Simulation summary

With r2SCAN+rVV10, we obtain for RbLiBeTe2 (I-4m2) an energy of formation of -0.91 eV per atom.

With r2SCAN, we obtain for LaY2P3 (Immm) an energy of formation of -1.83 eV per atom.

Calculations on Mg6PtAu5 (Immm) with r2SCAN yield an energy of formation of -0.65 eV per atom.

With r2SCAN, we obtain for Ir6Sn5B2 (P-62m) an energy of formation of -0.30 eV per atom.

With r2SCAN, we obtain for NaAlSi3O8 (Pc) an energy of formation of -3.01 eV per atom. Experimentally, NaAlSi3O8 (albite, P-1) has a formation enthalpy of -3935 kJ/mol (298.15 K).

With r2SCAN+U, we obtain for InCrCl3 (Pm-3m) an energy of formation of -1.17 eV per atom.

Calculations on KCdCrF6 (P-31c) with r2SCAN+U yield an energy of formation of -2.89 eV per atom.

With r2SCAN, we obtain for HfRh6Ga5 (Cmmm) an energy of formation of -0.81 eV per atom.

With r2SCAN, we obtain for Eu3Ag2 (P4/mbm) an energy of formation of -0.25 eV per atom.

With r2SCAN+rVV10, we obtain for Ba2Zr6BCl17 (I4/m) an energy of formation of -2.32 eV per atom.

With r2SCAN, we obtain for YPt2GeSi (P4/nmm) an energy of formation of -1.06 eV per atom.

Calculations on MnPd4PtAs (P4/mmm) with r2SCAN yield an energy of formation of -0.46 eV per atom.